{"formula": "antipolar orthorhombic Pbca Hf0.5Zr0.5O2 with a lutetium cation fraction of 6.25% and a compensating oxygen-vacancy concentration of 1.56% of O sites", "case": "in-plane lattice fixed to the polar phase's (111) plane at -2% biaxial strain, most stable orientation of this phase, one Hf15Zr15Lu2O63 special quasirandom structure", "xc": "r²SCAN+rVV10", "remark": "not checked against measurements", "film energy relative to the polar orthorhombic phase (Pca2_1) film [meV per formula unit]": -15.4}